Compound & Space group & Case & Method & Remark & Result \\
\hline
Zr3CoPtNiAl3 & P3 & neutral Zr vacancy, 27-atom cell & HSE06 & - & D(E) averaged from about 0.4 eV below to about 0.4 eV above E$_{F}$ 0.448 states/eV per atom \\
Pt$_{5}$InBi & #123 & - & optB88-vdW & - & D(E) averaged from about 0.4 eV below to about 0.4 eV above E$_{F}$ 0.404 states/eV per atom \\
Pt$_{4}$NiAl$_{5}$ & #65 & - & r²SCAN+rVV10 & - & D(E) averaged from about 0.4 eV below to about 0.4 eV above E$_{F}$ 0.355 states/eV per atom \\
MgPtAl$_{5}$ & #123 & - & AM05 & - & D(E) averaged from about 0.4 eV below to about 0.4 eV above E$_{F}$ 0.340 states/eV per atom \\
Sc2Zr2BiAs & I4mm & neutral Zr-on-Bi antisite, 30-atom cell & r²SCAN+SOC & - & D(E) averaged from about 0.4 eV below to about 0.4 eV above E$_{F}$ 0.844 states/eV per atom \\
MnNiS4 & Imma & N substituting for S (next to 2 Mn and 1 Ni), 12.5% N & PBEsol+SOC & not the ground state & D(E) averaged from about 0.4 eV below to about 0.4 eV above E$_{F}$ 0.425 states/eV per atom; net spin magnetic moment per cell 4.359 μ_B; maximum local spin moment 2.428 μ_B; largest orbital moment magnitude on any atom 0.004 μ_B \\
RuIr$_{3}$Si$_{2}$ & #26 & nickel replacing silicon (10-fold site), 25% Ni-doped & r²SCAN & - & D(E) averaged from about 0.4 eV below to about 0.4 eV above E$_{F}$ 0.736 states/eV per atom \\
Ti$_{4}$Nb$_{3}$N$_{7}$ & #12 & neutral nitrogen vacancy defect (site 1 of 4), 42-atom supercell & GGA-PBEsol & - & D(E) averaged from about 0.4 eV below to about 0.4 eV above E$_{F}$ 0.417 states/eV per atom \\
La6Rh2CoAu & R3 & neutral Rh vacancy (next to 1 Au and 6 La), 30-atom cell & WC & - & D(E) averaged from about 0.4 eV below to about 0.4 eV above E$_{F}$ 0.919 states/eV per atom \\
ordered Ca$_{2}$AgIn$_{0.5}$Ga$_{0.5}$ & #166 & silicon replacing gallium, 1 in every 4 substituted & r²SCAN+SOC & - & D(E) averaged from about 0.4 eV below to about 0.4 eV above E$_{F}$ 0.562 states/eV per atom \\
MgAg$_{3}$Ga$_{3}$ & #148 & neutral magnesium vacancy defect, 28-atom supercell & r²SCAN & - & D(E) averaged from about 0.4 eV below to about 0.4 eV above E$_{F}$ 0.262 states/eV per atom \\
CuCo$_{2}$Te$_{4}$ & #141 & neutral copper-on-cobalt antisite defect, 28-atom supercell & r²SCAN-L & - & D(E) averaged from about 0.4 eV below to about 0.4 eV above E$_{F}$ 0.474 states/eV per atom \\
RhGa4Al & I4/mcm & - & HISS & - & D(E) averaged from about 0.4 eV below to about 0.4 eV above E$_{F}$ 0.278 states/eV per atom; VRH shear modulus G 36.28 GPa; Hill-averaged Young's modulus 97.78 GPa; single-crystal elastic constant C11 165.4 GPa; single-crystal elastic constant C12 49.03 GPa; single-crystal elastic constant C13 82.90 GPa \\
Co10NiCu & P3m1 & Ru substituting for Co (site 2 of 10), 10% Ru & optB88-vdW & - & D(E) averaged from about 0.4 eV below to about 0.4 eV above E$_{F}$ 1.076 states/eV per atom; spin polarization around the Fermi energy -36.33 %; net spin magnetic moment per cell 13.83 μ_B; maximum local spin moment 1.607 μ_B \\
Rh$_{10}$GeAs$_{4}$ & #12 & cobalt replacing rhodium (site 4 of 5), 1 in every 30 substituted & HSE06 & - & D(E) averaged from about 0.4 eV below to about 0.4 eV above E$_{F}$ 0.312 states/eV per atom \\
NbWTi₂O₈ & Cmm2 & neutral Nb(Ti) defect (site 2 of 2), 24-atom host supercell & r²SCAN+rVV10 & - & D(E) averaged from about 0.4 eV below to about 0.4 eV above E$_{F}$ 0.377 states/eV per atom \\
Y$_{2}$Pt$_{3}$PdGe$_{4}$ & #115 & neutral platinum vacancy defect (4-fold site), 30-atom supercell & HSE06 & - & D(E) averaged from about 0.4 eV below to about 0.4 eV above E$_{F}$ 0.401 states/eV per atom \\
ScHfSb & #129 & - & optB86b-vdW & - & D(E) averaged from about 0.4 eV below to about 0.4 eV above E$_{F}$ 0.821 states/eV per atom \\
Ba2AgZn3 & Fmmm & - & GGA-PBEsol & - & D(E) averaged from about 0.4 eV below to about 0.4 eV above E$_{F}$ 0.697 states/eV per atom \\
MnPd$_{14}$Cu & #123 & - & MS0 & - & D(E) averaged from about 0.4 eV below to about 0.4 eV above E$_{F}$ 1.099 states/eV per atom; spin polarization around the Fermi energy -10.53 %; maximum local spin moment 4.153 μ_B \\
PdCuSn$_{4}$ & #69 & neutral palladium vacancy defect, 24-atom supercell & r²SCAN & - & D(E) averaged from about 0.4 eV below to about 0.4 eV above E$_{F}$ 0.400 states/eV per atom \\
Ta$_{3}$WSe$_{8}$ & - & 2D form & r²SCAN+SOC & - & D(E) averaged from about 0.4 eV below to about 0.4 eV above E$_{F}$ 0.413 states/eV per atom \\
BaPtAl$_{6}$ & #123 & neutral platinum self-interstitial, 32-atom supercell & GGA-PBEsol & - & D(E) averaged from about 0.4 eV below to about 0.4 eV above E$_{F}$ 0.299 states/eV per atom \\
Ti$_{2}$Ir$_{2}$Au & #127 & palladium replacing iridium, 1 in every 12 substituted & LDA & - & D(E) averaged from about 0.4 eV below to about 0.4 eV above E$_{F}$ 0.645 states/eV per atom \\
CaLa$_{2}$Zn & #71 & neutral lanthanum-on-zinc antisite defect, 36-atom supercell & HSE06 & - & D(E) averaged from about 0.4 eV below to about 0.4 eV above E$_{F}$ 0.761 states/eV per atom \\
Mg14InSn & P4/mmm & Cd substituting for Mg (site 2 of 5), 1 in 28 & r²SCAN & - & D(E) averaged from about 0.4 eV below to about 0.4 eV above E$_{F}$ 0.373 states/eV per atom \\
Mo$_{3}$Al$_{8}$ & #12 & tin replacing aluminum (site 2 of 4), 1 in every 24 substituted & optB88-vdW & - & D(E) averaged from about 0.4 eV below to about 0.4 eV above E$_{F}$ 0.229 states/eV per atom \\
In3Au & Fm-3m & - & OFR2 & - & D(E) averaged from about 0.4 eV below to about 0.4 eV above E$_{F}$ 0.420 states/eV per atom \\
IrZnGa$_{4}$ & #140 & neutral hydrogen interstitial defect, 24-atom supercell & LDA & - & D(E) averaged from about 0.4 eV below to about 0.4 eV above E$_{F}$ 0.371 states/eV per atom \\
IrAgCu$_{6}$ & #123 & neutral copper-on-iridium antisite defect, 32-atom supercell & r²SCAN+SOC & - & D(E) averaged from about 0.4 eV below to about 0.4 eV above E$_{F}$ 0.464 states/eV per atom \\
TaMo$_{3}$ & #123 & tungsten replacing molybdenum (site 1 of 4), 1 in every 24 substituted & r²SCAN+SOC & - & D(E) averaged from about 0.4 eV below to about 0.4 eV above E$_{F}$ 0.497 states/eV per atom \\
B$_{7}$N$_{5}$P$_{2}$ & #160 & silicon replacing phosphorus (site 2 of 2), 25% Si-doped & MS-PBEl & doubtful: the result may owe much to the strain of another method's geometry & D(E) averaged from about 0.4 eV below to about 0.4 eV above E$_{F}$ 0.071 states/eV per atom \\